DFT results

r2SCAN+rVV10 run on trigonal Tb2CdO2Cl4 (P-3m1), temperature: 300 finished: highest directional κ_L at 300 K (r2SCAN+vdW) = 10.6 W/m·K, average lattice thermal conductivity κ_L at 300 K without isotope scattering (Boltzmann transport equation, r2SCAN) = 7.33 W/m·K, four-phonon (4ph) share of scattering among the phonons responsible for heat transport at 300 K from the Peierls–Boltzmann equation in r2SCAN = 8 %, phonon mean free path at which the normalized cumulative κ_L reaches 0.5 (BTE with r2SCAN, T = 300 K) = 37.0 nm
r2SCAN+rVV10 run on rhombohedral ZrNI (R-3m), temperature: 300 finished: highest directional κ_L at 300 K (r2SCAN+vdW) = 16.0 W/m·K, lattice thermal conductivity along the least conductive direction at 300 K (BTE, r2SCAN) = 1.94 W/m·K, r2SCAN+rVV10 anisotropy ratio (max/min) of the lattice thermal conductivity at 300 K = 8.3, average lattice thermal conductivity κ_L at 300 K without isotope scattering (Boltzmann transport equation, r2SCAN) = 11.42 W/m·K, mean relative phonon linewidth at 300 K (dispersion-corrected r2SCAN) = 1.3 %, off-diagonal share of the lattice thermal conductivity at 300 K from r2SCAN Boltzmann transport = 1 %
r2SCAN+rVV10 run on trigonal Rh2UO6 (P-31m), temperature: 300 finished: highest directional κ_L at 300 K (r2SCAN+vdW) = 41.5 W/m·K, lattice thermal conductivity along the least conductive direction at 300 K (BTE, r2SCAN) = 6.88 W/m·K, r2SCAN+rVV10 anisotropy ratio (max/min) of the lattice thermal conductivity at 300 K = 6.0, average lattice thermal conductivity κ_L at 300 K without isotope scattering (Boltzmann transport equation, r2SCAN) = 29.98 W/m·K, mean relative phonon linewidth at 300 K (dispersion-corrected r2SCAN) = 0.5 %, off-diagonal share of the lattice thermal conductivity at 300 K from r2SCAN Boltzmann transport = 1 %
r2SCAN+rVV10 run on trigonal MgAl2As2S4 (P-3m1), temperature: 300 finished: highest directional κ_L at 300 K (r2SCAN+vdW) = 31.4 W/m·K, average lattice thermal conductivity κ_L at 300 K without isotope scattering (Boltzmann transport equation, r2SCAN) = 21.39 W/m·K, four-phonon (4ph) share of scattering among the phonons responsible for heat transport at 300 K from the Peierls–Boltzmann equation in r2SCAN = 9 %, phonon mean free path at which the normalized cumulative κ_L reaches 0.5 (BTE with r2SCAN, T = 300 K) = 75.5 nm